Relaxed structures from a DFT study of these cases:
- N on O's site with added F near the interface of amorphous HfO2 on amorphous In2O3
- N on O's site near the interface of amorphous HfO2 on amorphous In2O3

They can include metastable forms and reference structures, such as a clean host or a free molecule. Learned potentials proposed many of the starting structures, and made any amorphous part.

A periodic cell (FHf40In52NO157), relaxed in r2SCAN:
251
Lattice="11 0 0 0 11 0 0 0 26.2338" pbc="T T T"
O 10.871 9.495 0.004
Hf 7.712 8.167 0.194
Hf 5.666 5.428 0.34
O 9.516 7.154 0.252
O 5.846 9.488 0.251
O 10.977 4.547 0.362
In 1.82 5.65 0.463
O 3.948 6.399 0.512
In 9.803 0.24 0.636
O 1.033 0.806 0.606
O 7.689 0.92 0.739
O 2.666 3.651 1.004
O 2.781 9.618 1.17
In 4.356 8.261 1.348
In 5.697 0.346 1.4
In 0.685 2.889 1.449
O 3.726 1.244 1.599
O 6.535 7.2 1.645
O 8.683 9.391 1.62
In 10.723 8.293 1.872
O 9.847 1.956 1.958
In 7.878 2.876 2.029
O 1.454 7.104 2.046
O 5.559 4.628 2.153
In 2.096 0.12 2.495
O 6.044 2.026 2.64
In 4.153 3.064 2.656
O 0.851 4.597 2.894
O 0.238 10.066 3.084
O 8.141 4.711 3.178
O 5.666 10.15 3.213
In 7.569 9.206 3.321
O 1.234 1.855 3.352
O 4.317 7.442 3.366
In 6.258 6.104 3.51
In 10.105 5.366 3.64
In 2.374 6.383 3.718
O 9.906 7.463 3.691
In 10.159 1.388 4.036
O 8.162 2.012 4.062
O 3.386 4.507 4.091
O 2.699 10.503 4.542
In 6.317 0.925 4.57
O 4.218 2.014 4.603
In 1.51 3.518 4.633
O 7.101 7.68 4.563
In 4.322 9.012 4.854
O 8.054 10.48 4.866
O 10.318 3.388 4.953
In 0.832 9.536 5.049
In 8 3.775 5.228
O 2.309 7.957 5.215
O 1.077 5.56 5.429
O 6.213 5.157 5.457
In 4.677 3.73 5.738
O 9.115 5.52 5.681
In 8.902 7.539 5.652
O 10.681 0.37 5.776
O 6.561 2.52 6.112
O 5.144 10.741 6.051
In 3.213 0.856 6.155
O 1.761 2.515 6.45
O 10.53 8.723 6.49
O 4.789 8.013 6.663
In 8.99 10.334 6.726
In 10.648 4.631 6.827
In 2.312 6.626 6.867
O 3.848 5.21 7.022
O 7.927 8.376 7.344
O 4.16 2.438 7.447
In 5.635 6.232 7.426
In 0.289 1.454 7.596
O 1.877 10.835 7.627
O 9.765 2.947 7.761
O 7.46 0.067 7.934
In 6.001 1.55 7.859
In 5.894 9.457 7.853
O 1.302 4.984 8.105
O 9.657 5.769 8.417
In 2.807 3.636 8.491
O 1.709 7.635 8.538
In 0.493 9.281 8.611
O 10.1 10.862 8.557
O 6.988 5.105 8.689
O 4.726 0.05 8.802
In 8.148 7.093 9.069
O 5.983 7.662 9.061
O 1.486 2.082 9.334
In 9.002 3.951 9.449
In 2.748 0.263 9.612
In 0.471 6.254 9.601
O 6.574 2.198 9.736
O 4.045 4.749 9.741
O 10.097 8.022 9.794
In 8.517 0.208 9.964
In 5.944 4.101 10.325
O 6.829 10.033 10.34
O 1.428 9.873 10.463
O 9.417 2.001 10.599
O 10.697 4.623 10.637
In 5.512 0.62 10.874
F 4.096 9.662 10.9
In 0.426 2.661 11.117
In 5.865 8.289 11.092
O 3.634 1.35 11.182
O 7.755 7.214 11.232
O 7.901 4.311 11.25
O 1.532 6.61 11.496
In 3.471 5.39 11.701
O 2.076 3.839 11.825
In 9.607 8.246 11.781
In 2.342 8.55 11.802
O 9.075 10.273 11.937
O 4.255 7.29 11.972
O 6.917 1.088 12.32
In 8.348 2.602 12.439
N 5.268 4.356 12.397
O 0.924 1.376 12.79
In 0.396 5.245 12.788
In 7.814 5.684 12.842
In 2.956 2.26 12.986
O 10.254 3.528 12.975
O 4.883 3.116 13.135
O 0.197 8.868 13.128
O 5.994 8.967 13.086
O 9.658 6.654 13.175
In 7.391 10.4 13.434
In 10.507 10.853 13.387
O 3.148 9.008 13.639
O 9.213 1.463 14.037
O 3.91 5.801 14.118
O 7.423 3.763 14.169
O 1.554 3.849 14.344
O 6.519 6.338 14.303
Hf 4.69 7.789 14.27
O 3.668 1.02 14.549
O 0.824 6.341 14.593
Hf 0.111 2.549 14.685
Hf 5.399 4.405 14.662
O 8.892 9.368 14.771
In 2.291 10.434 14.838
Hf 10.56 7.865 14.933
O 0.499 0.465 15.195
O 6.938 0.465 15.212
Hf 2.435 5.474 15.521
Hf 7.957 2.33 15.633
O 9.731 3.664 15.7
O 5.938 8.418 15.722
O 1.101 8.822 15.704
O 3.616 3.843 15.92
O 9.204 6.585 16.084
O 3.347 7.253 16.098
Hf 4.904 0.679 16.208
O 5.949 2.696 16.213
Hf 7.13 7.017 16.35
O 3.702 9.981 16.346
O 5.793 5.441 16.519
O 9.161 1.038 16.65
O 0.925 2.408 16.637
Hf 8.202 10.25 16.606
O 10.14 9.76 17.214
Hf 9.384 4.841 17.263
Hf 2.416 8.592 17.282
O 1.776 5.106 17.389
Hf 0.09 0.731 17.497
O 8.04 3.351 17.498
O 6.259 10.781 17.469
Hf 2.579 3.131 17.641
O 7.805 8.483 17.622
O 3.705 1.307 17.68
Hf 6.224 4.117 17.913
O 1.548 10.399 17.971
O 0.728 7.514 18.097
O 7.629 5.764 18.17
O 4.395 3.625 18.523
O 10.599 4.531 18.764
Hf 10.159 8.678 18.927
O 8.406 10.465 18.897
O 1.485 1.679 19.001
O 10.065 1.605 19.091
Hf 6.547 9.729 19.121
O 3.231 9.012 19.172
Hf 1.237 5.869 19.326
Hf 2.928 0.177 19.352
O 5.855 7.873 19.356
O 2.111 3.913 19.629
O 3.195 6.225 19.627
O 9.057 7.298 19.874
O 4.951 10.78 19.886
O 6.186 4.526 20.037
Hf 0.226 2.986 20.123
Hf 7.17 6.454 20.17
O 10.543 10.02 20.333
Hf 8.903 0.669 20.463
Hf 4.095 3.775 20.493
Hf 4.043 7.686 20.506
O 7.191 1.862 20.622
O 0.49 7.55 20.585
O 3.7 1.788 20.742
O 7.116 10.298 21.104
O 0.292 5.001 21.159
O 2.001 10.778 21.221
O 8.443 5.208 21.289
O 9.56 2.575 21.367
Hf 5.576 0.862 21.488
O 5.515 6.666 21.486
Hf 7.457 3.559 21.831
Hf 9.899 6.614 21.82
Hf 0.891 9.165 21.773
O 1.086 2.531 21.982
O 3.184 4.757 21.997
O 7.815 7.655 21.992
O 2.803 8.104 22.04
O 5.366 2.945 22.135
O 9.276 0.196 22.41
O 10.03 8.593 22.652
O 4.28 0.018 22.752
Hf 2.45 1.112 22.823
Hf 8.029 9.61 22.89
Hf 1.303 4.504 22.987
O 6.475 4.823 23.231
O 0.672 6.538 23.172
Hf 10.211 1.85 23.296
Hf 6.486 6.843 23.352
O 8.18 2.831 23.539
O 6.812 0.342 23.621
Hf 4.447 4.42 23.61
O 6.146 8.866 23.636
O 0.779 0.64 23.773
O 3.001 2.841 23.825
O 1.195 9.082 23.841
O 9.232 6.329 23.88
O 4.55 6.465 23.912
O 10.733 3.731 23.97
Hf 2.644 7.343 23.997
O 2.479 5.257 24.512
Hf 5.029 10.342 24.537
Hf 10.481 7.911 24.674
O 8.588 9.048 24.803
O 3.096 0.422 24.874
O 3.555 8.912 24.955
O 9.365 1.225 25.069
Hf 7.403 1.791 25.099
In 9.373 4.793 25.319
O 6.884 6.594 25.402
O 4.958 3.89 25.513
O 5.441 1.159 25.608
O 1.294 7.403 25.606
Hf 1.801 10.06 25.622
In 3.507 2.24 25.874
O 7.751 3.718 26.23

A periodic cell (FHf40In52NO157, charge +1, net moment 1 μB), relaxed in r2SCAN:
251
Lattice="11 0 0 0 11 0 0 0 26.2338" pbc="T T T"
O 10.885 9.483 0.015
O 9.527 7.137 0.249
Hf 7.719 8.157 0.201
O 5.855 9.463 0.243
Hf 5.591 5.466 0.333
O 0.007 4.578 0.416
In 1.825 5.702 0.54
O 3.914 6.451 0.54
In 9.844 0.231 0.611
O 1.077 0.809 0.578
O 7.735 0.877 0.739
O 2.727 3.674 0.997
O 2.812 9.636 1.127
In 5.734 0.326 1.38
In 0.774 2.906 1.424
In 4.365 8.282 1.448
O 3.78 1.248 1.586
O 6.528 7.205 1.681
O 8.669 9.326 1.667
O 9.92 1.976 1.878
In 10.704 8.295 1.9
In 7.931 2.823 2.034
O 5.571 4.586 2.107
O 1.479 7.198 2.09
In 2.131 0.112 2.452
O 6.092 1.994 2.645
In 4.18 3.036 2.695
O 0.997 4.7 2.921
O 8.229 4.648 3.091
O 0.198 10.146 3.075
O 5.616 10.092 3.183
O 1.376 1.905 3.3
In 7.471 9.067 3.313
O 4.256 7.42 3.407
In 6.465 5.893 3.471
In 10.139 5.296 3.622
O 9.966 7.416 3.739
In 2.351 6.372 3.78
In 10.295 1.354 3.89
O 8.253 1.888 4.061
O 3.489 4.444 4.188
In 6.334 0.857 4.528
O 2.677 10.467 4.485
O 4.323 1.908 4.633
O 7.104 7.516 4.554
In 1.557 3.547 4.673
O 10.414 3.347 4.774
In 4.227 8.95 4.868
O 7.869 10.326 4.923
In 0.784 9.507 5.034
O 2.231 7.965 5.289
In 8.269 3.504 5.446
O 6.389 4.91 5.41
O 1.246 5.522 5.574
O 10.7 0.395 5.681
O 9.199 5.418 5.669
In 8.916 7.446 5.679
In 4.79 3.602 5.81
In 3.179 0.778 6.098
O 6.679 2.284 6.191
O 5.098 10.586 6.15
O 1.822 2.504 6.469
O 10.348 8.809 6.471
In 8.981 10.479 6.628
O 4.603 7.789 6.658
In 10.715 4.849 7.001
In 2.59 6.63 6.993
In 6 6.199 7.139
O 4.138 5.069 7.241
O 7.555 7.736 7.244
O 9.611 2.995 7.413
In 0.286 1.488 7.509
O 4.202 2.2 7.459
O 1.85 10.808 7.542
In 5.968 1.163 7.781
In 5.766 9.162 7.861
O 7.406 10.623 8.046
O 1.499 4.943 8.15
O 10.016 6.375 8.296
In 2.854 3.464 8.422
O 10.103 10.984 8.394
O 7.209 4.955 8.565
O 1.66 7.594 8.577
In 0.314 9.145 8.567
O 4.661 10.752 8.964
In 8.217 6.991 9.183
O 5.945 7.499 9.155
O 1.428 2.051 9.346
In 8.659 3.37 9.297
In 2.615 0.232 9.521
O 6.59 2.122 9.556
In 0.607 6.003 9.708
O 9.519 8.732 9.746
In 5.935 4.124 10.032
O 10.358 4.288 9.976
In 8.633 10.683 9.983
O 3.934 3.953 10.12
O 1.336 9.868 10.383
O 9.295 1.702 10.624
O 6.718 9.858 10.729
In 5.526 0.579 10.782
In 0.284 2.833 11.066
O 7.669 4.057 11.242
In 5.698 8.037 11.161
O 3.565 0.947 11.283
O 8.06 6.932 11.325
O 3.548 7.316 11.324
N 5.605 5.891 11.403
O 1.562 4.662 11.455
O 0.472 7.116 11.458
In 3.499 5.253 11.781
In 9.662 8.206 11.866
In 1.961 8.594 11.893
O 8.949 10.227 12.117
In 8.113 2.349 12.334
O 6.543 1.018 12.494
F 6.081 5.684 12.725
O 0.984 1.819 12.771
In 3.105 2.144 12.916
O 10.025 3.961 12.907
In 8.293 5.37 12.979
In 0.394 5.57 13.022
O 4.342 3.761 13.074
O 5.794 8.651 13.164
O 0.243 9.077 13.286
In 7.147 10.187 13.33
O 3.129 9.12 13.519
O 9.676 6.872 13.57
In 10.258 10.857 13.621
O 9.28 1.661 13.957
O 7.158 3.408 14.018
O 1.502 4.135 14.296
O 4.156 6.122 14.301
O 3.679 1.055 14.568
Hf 0.127 2.738 14.6
O 0.986 6.624 14.745
O 8.861 9.421 14.742
Hf 5.421 4.385 14.791
O 7.185 5.793 14.778
Hf 4.492 8.164 14.768
In 2.257 10.495 14.788
O 0.524 0.623 15.121
O 6.94 0.411 15.155
Hf 10.54 8.025 15.2
Hf 7.949 2.312 15.599
O 9.643 3.722 15.628
Hf 2.526 5.576 15.583
O 6.223 8.408 15.75
O 1.229 8.963 15.763
O 3.613 3.872 15.903
O 3.901 9.838 16.052
Hf 4.938 0.694 16.186
O 5.923 2.7 16.211
O 9.387 6.648 16.398
O 3.364 7.293 16.382
Hf 7.208 6.875 16.47
O 9.164 0.959 16.556
O 0.881 2.513 16.579
Hf 8.13 10.198 16.557
O 5.668 5.449 16.699
O 10.134 9.614 17.008
Hf 9.408 4.793 17.307
Hf 0.103 0.791 17.412
O 1.789 5.121 17.393
Hf 2.284 8.608 17.437
O 8.025 3.295 17.477
O 6.243 10.749 17.457
O 3.688 1.242 17.613
Hf 2.572 3.164 17.646
O 7.903 8.455 17.741
O 1.593 10.501 17.897
Hf 6.229 4.073 17.989
O 0.681 7.56 18.138
O 7.661 5.675 18.243
O 4.4 3.505 18.55
O 10.633 4.494 18.785
Hf 9.94 8.666 18.823
O 8.445 10.485 18.817
O 1.516 1.74 18.936
O 10.106 1.588 19.045
Hf 6.566 9.732 19.133
O 3.221 9.108 19.222
Hf 2.953 0.221 19.391
Hf 1.228 5.873 19.385
O 5.867 7.881 19.363
O 2.141 3.943 19.647
O 3.162 6.324 19.583
O 9.066 7.23 19.906
O 4.992 10.805 19.901
Hf 0.255 2.97 20.14
O 6.142 4.514 20.077
Hf 7.16 6.442 20.227
O 10.494 9.937 20.254
Hf 8.947 0.647 20.439
Hf 4.101 3.715 20.526
Hf 4.051 7.714 20.524
O 7.215 1.832 20.607
O 0.521 7.46 20.653
O 3.671 1.754 20.794
O 7.19 10.261 21.068
O 0.3 4.947 21.187
O 1.935 10.789 21.2
O 9.594 2.524 21.344
O 8.447 5.161 21.286
O 5.5 6.694 21.515
Hf 5.641 0.818 21.557
Hf 0.861 9.135 21.738
Hf 7.465 3.521 21.835
Hf 9.91 6.56 21.84
O 1.102 2.503 21.995
O 3.206 4.753 21.993
O 7.818 7.614 22
O 2.797 8.096 22.045
O 5.384 2.887 22.154
O 9.33 0.151 22.38
O 10.027 8.552 22.642
O 4.263 10.943 22.724
Hf 2.474 1.083 22.829
Hf 8.061 9.58 22.882
Hf 1.324 4.466 23.029
O 6.477 4.805 23.203
O 0.658 6.48 23.22
Hf 10.239 1.813 23.29
Hf 6.51 6.819 23.391
O 6.79 0.345 23.513
O 8.213 2.789 23.513
Hf 4.455 4.411 23.619
O 6.18 8.849 23.64
O 0.811 0.618 23.808
O 3.008 2.833 23.822
O 1.175 9.057 23.82
O 9.212 6.3 23.891
O 10.757 3.684 24.01
O 4.579 6.447 23.969
Hf 2.646 7.325 24.001
O 2.508 5.243 24.522
Hf 5.038 10.312 24.528
Hf 10.49 7.885 24.681
O 8.6 9.031 24.803
O 3.138 0.424 24.868
O 3.551 8.915 24.906
O 9.367 1.14 25.022
Hf 7.441 1.786 25.102
In 9.411 4.784 25.351
O 6.898 6.561 25.435
O 4.994 3.881 25.509
O 5.493 1.131 25.584
O 1.31 7.405 25.609
Hf 1.808 10.063 25.583
In 3.55 2.235 25.876
O 7.842 3.615 26.195

A periodic cell (FHf40In52NO157, charge -1, net moment 1 μB), relaxed in r2SCAN:
251
Lattice="11 0 0 0 11 0 0 0 26.2338" pbc="T T T"
O 10.908 9.449 0.056
Hf 5.363 5.494 0.181
Hf 7.757 8.162 0.239
O 5.86 9.479 0.213
O 0.034 4.489 0.256
O 9.523 7.149 0.285
In 9.808 0.188 0.607
O 1.076 0.796 0.56
O 3.769 6.544 0.602
O 7.71 0.85 0.722
In 1.691 5.704 0.826
O 2.75 3.672 1.007
O 2.767 9.634 1.174
In 5.716 0.354 1.374
In 0.747 2.864 1.376
In 4.402 8.358 1.506
O 3.761 1.258 1.61
O 8.672 9.4 1.688
O 6.545 7.444 1.829
O 9.887 1.925 1.852
In 7.932 2.838 1.982
O 5.53 4.682 1.992
In 10.671 8.44 2.043
O 1.321 7.218 2.301
In 2.11 0.135 2.503
O 6.071 2.052 2.6
In 4.174 3.114 2.701
O 0.93 4.614 2.739
O 8.388 4.752 2.738
O 5.55 10.079 3.1
O 0.208 10.214 3.249
O 1.312 1.924 3.287
In 6.703 5.849 3.283
In 7.397 9.036 3.331
O 4.126 7.586 3.452
In 10.186 5.342 3.636
O 9.688 7.444 3.641
In 10.22 1.374 3.876
In 2.337 6.562 3.989
O 8.194 2.042 4.051
O 3.402 4.597 4.244
In 6.319 0.993 4.556
In 1.517 3.577 4.611
O 7.024 7.442 4.619
O 2.689 10.659 4.55
O 4.325 2.098 4.657
O 10.366 3.383 4.785
In 4.194 9.162 4.806
O 7.857 10.409 4.824
O 6.428 4.856 5.183
O 0.878 5.611 5.242
In 0.891 9.839 5.38
O 2.229 8.082 5.525
In 8.316 3.497 5.606
O 9.064 5.505 5.643
In 9.076 7.571 5.65
O 10.482 0.609 5.75
In 4.749 3.817 5.828
O 5.131 10.741 5.959
In 3.271 0.915 6.3
O 6.711 2.33 6.278
O 1.808 2.594 6.451
In 6.252 6.563 6.489
O 10.304 9.008 6.514
O 4.681 8.054 6.6
In 8.828 10.577 6.654
In 10.724 5.002 6.901
O 7.632 8.1 7.098
O 4.491 5.479 7.28
In 2.861 7.033 7.344
O 1.619 10.822 7.311
In 0.237 1.657 7.512
O 4.221 2.586 7.465
O 9.618 3.28 7.559
In 5.646 9.489 7.805
In 5.955 1.503 8.016
O 1.622 5.138 7.985
O 7.283 10.819 8.057
O 9.989 6.489 8.202
O 9.93 0.28 8.425
O 4.376 0.1 8.466
O 7.261 5.421 8.475
O 1.486 7.929 8.599
In 2.842 3.586 8.651
In 0.265 9.572 8.654
In 8.218 7.37 9.005
O 5.969 7.889 9.128
O 1.472 2.136 9.333
In 8.517 3.84 9.428
In 5.407 5.747 9.411
In 0.622 6.2 9.54
O 6.946 2.35 9.57
F 3.351 6.481 9.55
O 9.466 9.001 9.703
In 2.936 0.14 9.98
In 8.428 0.111 10.026
O 4.359 4.007 10.083
O 10.33 4.618 10.264
O 1.082 10.272 10.577
O 9.375 1.98 10.738
O 3.668 9.291 10.733
O 6.597 10.435 10.857
In 0.336 2.855 11.003
O 7.821 7.447 11.141
In 5.606 8.61 11.134
In 5.555 2.558 11.174
O 3.728 1.502 11.323
O 7.436 4.362 11.38
O 1.742 4.664 11.399
O 0.527 7.228 11.352
N 5.162 6.492 11.459
In 9.633 8.369 11.744
In 1.981 8.702 11.738
In 3.645 5.156 11.965
O 8.907 10.341 12.159
In 8.443 2.872 12.506
O 0.975 1.577 12.643
O 6.753 1.667 12.575
In 7.535 6.038 12.625
In 0.188 5.521 12.655
O 10.356 3.691 12.929
O 4.651 3.551 12.991
In 6.941 10.682 13.016
In 10.571 0.063 13.105
In 3.011 2.168 13.176
O 9.483 6.759 13.25
O 0.098 9.031 13.278
O 5.8 8.968 13.287
O 3.02 8.626 13.558
O 9.327 1.593 13.989
O 3.946 5.823 14.098
O 1.785 3.697 14.164
O 7.371 3.759 14.316
O 6.441 6.315 14.34
O 3.708 0.769 14.506
O 0.809 6.218 14.532
Hf 0.19 2.559 14.632
Hf 4.701 7.809 14.604
In 2.233 10.163 14.74
Hf 5.448 4.31 14.82
O 0.582 0.433 15.003
Hf 10.481 7.766 14.976
O 7.02 0.309 15.123
O 8.62 8.653 15.251
Hf 2.419 5.386 15.476
Hf 7.989 2.207 15.577
O 9.799 3.564 15.71
O 1.085 8.659 15.777
O 3.678 3.796 15.916
O 5.948 8.226 16.085
O 3.779 9.685 16.114
Hf 4.935 0.511 16.161
O 5.941 2.547 16.17
O 3.337 7.062 16.21
O 9.463 6.382 16.275
Hf 7.383 6.991 16.394
O 9.238 0.894 16.528
O 1.012 2.313 16.561
O 5.945 5.346 16.555
Hf 8.208 10.13 16.617
Hf 9.45 4.648 17.33
O 1.768 4.966 17.348
Hf 2.421 8.472 17.333
O 10.183 9.714 17.282
Hf 0.143 0.628 17.434
O 6.226 10.567 17.395
O 8.053 3.163 17.49
O 3.738 1.132 17.605
Hf 2.627 3.024 17.635
O 7.97 8.354 17.852
O 1.668 10.332 17.88
Hf 6.301 4.005 17.952
O 7.723 5.624 18.22
O 0.786 7.415 18.173
O 4.464 3.446 18.512
O 10.674 4.376 18.817
O 8.299 10.561 18.807
Hf 10.142 8.5 18.902
O 10.152 1.468 19.045
O 1.557 1.581 18.953
Hf 6.548 9.63 19.127
O 3.274 8.913 19.213
Hf 2.972 0.064 19.372
Hf 1.283 5.749 19.372
O 5.884 7.769 19.468
O 2.179 3.802 19.61
O 3.235 6.139 19.629
O 9.14 7.095 19.935
O 4.994 10.719 19.88
Hf 0.298 2.844 20.125
O 6.203 4.442 20.051
Hf 7.208 6.357 20.22
O 10.492 9.845 20.302
Hf 8.935 0.569 20.415
Hf 4.138 3.625 20.488
O 7.213 1.755 20.616
Hf 4.075 7.556 20.595
O 0.555 7.41 20.661
O 3.7 1.659 20.779
O 7.161 10.164 21.078
O 0.365 4.882 21.176
O 1.981 10.649 21.2
O 9.614 2.439 21.312
O 8.471 5.083 21.337
Hf 5.644 0.726 21.542
O 5.532 6.546 21.613
Hf 7.477 3.438 21.831
Hf 0.895 9.038 21.812
Hf 9.93 6.485 21.865
O 1.122 2.397 21.981
O 3.226 4.641 21.951
O 7.844 7.55 21.989
O 5.398 2.824 22.135
O 2.818 7.939 22.134
O 9.312 0.069 22.366
O 10.047 8.473 22.683
O 4.273 10.85 22.717
Hf 2.502 1 22.816
Hf 8.06 9.502 22.879
Hf 1.338 4.386 23.016
Hf 10.246 1.706 23.257
O 6.529 4.691 23.265
O 0.584 6.372 23.284
O 6.785 0.244 23.506
O 8.23 2.66 23.469
Hf 6.637 6.701 23.453
Hf 4.468 4.332 23.572
O 6.199 8.733 23.665
O 0.825 0.488 23.759
O 3.009 2.752 23.807
O 10.731 3.596 23.927
O 9.081 6.256 23.913
O 1.196 8.931 23.897
Hf 2.669 7.228 24.132
O 4.691 6.32 24.174
O 2.567 5.166 24.428
Hf 5.059 10.232 24.538
Hf 10.486 7.808 24.748
O 8.614 9.004 24.818
O 3.145 0.368 24.862
O 9.379 1.049 24.998
O 3.561 8.858 24.97
Hf 7.439 1.703 25.078
In 9.393 4.671 25.281
O 4.955 3.802 25.478
O 5.479 1.091 25.551
O 6.883 6.533 25.57
Hf 1.816 10.039 25.615
O 1.283 7.259 25.679
In 3.526 2.191 25.886
O 7.87 3.494 26.108

A periodic cell (FHf40In52NO157, charge +6), relaxed in r2SCAN:
251
Lattice="11 0 0 0 11 0 0 0 26.2338" pbc="T T T"
O 10.892 9.509 -0.002
Hf 5.411 5.504 0.128
Hf 7.751 8.211 0.237
O 9.529 7.205 0.275
O 5.823 9.497 0.313
O 10.878 4.552 0.42
In 9.777 0.234 0.644
O 1.02 0.878 0.571
O 3.779 6.489 0.587
O 7.702 0.966 0.706
In 1.672 5.702 0.754
O 2.688 3.695 0.976
O 2.73 9.767 1.118
In 4.225 8.372 1.331
In 5.787 0.391 1.432
In 0.706 2.89 1.354
O 3.862 1.334 1.619
O 8.676 9.494 1.637
In 7.902 2.951 1.804
O 5.64 4.657 1.925
O 6.705 7.413 1.87
In 10.666 8.424 1.924
O 9.812 1.995 1.977
O 1.425 7.334 2.166
In 2.154 0.212 2.475
In 4.243 3.168 2.64
O 6.25 2.109 2.758
O 0.959 4.8 2.838
O 0.232 10.232 3.124
O 1.35 2.005 3.248
O 8.22 4.481 3.229
O 4.21 7.681 3.339
In 7.411 8.982 3.272
O 5.758 10.299 3.339
In 6.541 5.9 3.362
O 9.688 7.423 3.545
In 10.106 5.385 3.581
In 2.415 6.549 3.788
In 10.35 1.401 3.913
O 3.503 4.626 4.087
O 2.732 10.596 4.503
In 6.253 1.028 4.603
O 4.259 2.094 4.595
In 1.598 3.661 4.554
O 6.835 7.49 4.714
O 8.41 1.431 4.828
O 10.395 3.487 4.791
In 4.293 9.129 4.864
O 8.387 9.684 4.945
In 0.854 9.621 5.073
O 6.339 4.957 5.267
In 8.253 3.59 5.404
O 2.318 8.088 5.352
O 1.263 5.648 5.509
In 8.913 7.747 5.57
O 10.977 0.536 5.703
O 9.145 5.653 5.676
In 4.7 3.773 5.794
In 3.191 0.959 6.085
O 5.162 10.82 6.131
O 6.545 2.574 6.164
O 1.874 2.679 6.38
In 9.062 10.922 6.409
In 6.006 6.529 6.596
O 10.495 8.884 6.572
In 10.758 4.886 6.795
O 4.649 8.127 6.811
In 2.503 6.765 7.01
O 4.143 5.347 7.156
O 7.414 7.984 7.358
In 0.376 1.728 7.508
O 4.196 2.373 7.545
O 9.646 3.177 7.477
O 1.979 10.963 7.604
In 5.892 9.543 7.806
In 6.093 1.563 7.898
O 7.53 10.998 7.855
O 1.494 4.976 8.135
O 10.187 0.192 8.343
F 7.161 5.453 8.377
In 3.087 3.789 8.539
O 9.879 5.935 8.459
In 0.506 9.422 8.461
O 1.524 7.609 8.652
In 8.516 7.332 8.915
O 4.834 0.088 9.031
In 8.568 3.997 9.199
O 1.578 2.272 9.32
O 7.068 2.534 9.403
In 2.791 0.535 9.486
O 4.078 8.591 9.635
In 0.586 5.894 9.737
O 9.748 8.855 9.764
In 8.676 10.773 9.784
O 6.817 9.523 9.881
O 4.258 4.221 10.227
O 5.253 6.875 10.29
N 4.207 7.577 10.285
O 1.449 10.167 10.346
O 10.247 4.225 10.355
In 0.388 2.695 11.013
In 5.717 2.989 11.012
O 8.199 6.775 10.998
O 3.255 7.187 11.05
In 5.389 10.847 11.058
O 9.694 1.119 11.181
O 3.806 1.283 11.283
O 7.542 4.056 11.443
O 1.638 4.585 11.433
In 6.777 8.121 11.387
O 0.58 7.055 11.488
In 9.755 8.09 11.826
In 1.763 8.786 11.778
O 6.603 1.239 11.931
In 3.556 5.143 11.963
O 8.412 9.718 12.138
In 8.342 2.323 12.355
O 5.499 9.251 12.492
O 0.993 1.634 12.734
In 10.383 0.049 12.993
O 4.639 3.587 12.958
In 8.266 5.196 13.037
In 0.384 5.423 12.981
In 3.053 2.163 13.097
O 10.034 3.806 13.069
O 0.102 9.157 13.164
O 9.616 6.744 13.446
O 2.988 9.149 13.363
O 3.775 6.137 13.834
In 7.126 9.848 13.79
O 9.28 1.467 14.026
O 7.295 3.26 14.144
O 1.654 3.861 14.127
O 6.734 5.8 14.262
O 3.733 0.928 14.575
Hf 0.116 2.596 14.632
Hf 4.184 8.071 14.604
Hf 5.531 4.137 14.8
O 0.797 6.332 14.824
In 2.192 10.471 14.828
O 6.106 8.245 14.914
O 8.726 9.05 14.927
O 0.455 0.519 15.051
O 6.978 0.302 15.204
Hf 10.468 7.925 15.249
Hf 2.471 5.394 15.515
Hf 8.022 2.137 15.714
O 9.686 3.547 15.745
O 1.254 8.798 15.681
O 3.684 3.783 15.777
O 3.874 9.688 16.026
O 5.958 2.562 16.223
O 9.169 6.44 16.175
Hf 7.15 6.863 16.151
O 3.402 7.114 16.213
Hf 4.971 0.604 16.259
O 1.008 2.429 16.526
O 5.803 5.337 16.512
O 9.277 0.798 16.649
Hf 8.252 10.048 16.703
O 10.022 9.022 17.047
Hf 0.207 0.811 17.444
Hf 9.352 4.736 17.354
O 1.885 4.994 17.356
O 7.181 8.413 17.374
Hf 2.374 8.505 17.394
O 6.351 10.876 17.545
O 3.659 1.109 17.612
O 8.031 3.193 17.558
Hf 2.634 3.061 17.679
O 1.478 10.309 17.927
Hf 6.28 4.055 18.003
O 0.846 7.39 18.097
O 7.627 5.673 18.183
O 4.454 3.442 18.495
O 10.677 4.442 18.735
O 8.553 10.115 18.84
O 1.539 1.649 18.919
O 10.122 1.505 19.033
Hf 10.273 8.572 19.047
Hf 6.529 9.65 19.137
O 3.25 8.988 19.188
Hf 2.956 0.095 19.447
Hf 1.311 5.771 19.372
O 5.846 7.84 19.51
O 2.18 3.838 19.612
O 3.239 6.218 19.599
O 9.047 7.259 19.808
O 4.973 10.707 19.918
Hf 0.255 2.91 20.141
O 6.165 4.484 20.051
Hf 7.163 6.411 20.242
Hf 8.958 0.545 20.432
O 10.607 9.985 20.388
Hf 4.145 3.645 20.5
O 7.238 1.769 20.569
O 0.507 7.492 20.583
Hf 4.065 7.608 20.62
O 3.691 1.681 20.766
O 7.211 10.222 21.029
O 0.347 4.922 21.13
O 8.492 5.126 21.24
O 2.024 10.683 21.232
O 9.607 2.457 21.309
Hf 5.667 0.762 21.55
O 5.504 6.592 21.617
Hf 7.509 3.469 21.793
O 3.236 4.691 21.922
Hf 9.912 6.537 21.857
Hf 0.921 9.087 21.856
O 1.114 2.437 21.962
O 7.84 7.573 21.968
O 5.418 2.848 22.105
O 2.79 7.976 22.135
O 9.296 0.127 22.377
O 10.04 8.522 22.66
O 4.285 10.902 22.733
Hf 2.521 1.064 22.823
Hf 8.057 9.539 22.886
Hf 1.349 4.436 22.99
O 6.542 4.744 23.205
O 0.573 6.418 23.209
Hf 10.258 1.749 23.275
O 6.79 0.301 23.477
O 8.259 2.74 23.459
Hf 4.481 4.379 23.545
Hf 6.636 6.747 23.459
O 6.195 8.789 23.665
O 0.838 0.52 23.771
O 3.022 2.814 23.777
O 9.083 6.296 23.873
O 1.2 8.968 23.907
O 10.787 3.63 23.966
Hf 2.67 7.272 24.14
O 4.703 6.349 24.189
O 2.561 5.211 24.407
Hf 5.046 10.28 24.548
Hf 10.474 7.867 24.731
O 8.604 9.041 24.798
O 3.152 0.443 24.852
O 9.374 1.11 25.015
Hf 7.429 1.74 25.019
O 3.551 8.896 25.021
In 9.405 4.711 25.218
O 4.977 3.814 25.441
O 6.901 6.585 25.55
O 5.5 1.093 25.567
O 1.245 7.235 25.633
Hf 1.761 10.16 25.563
In 3.551 2.244 25.867
O 7.826 3.607 26.043
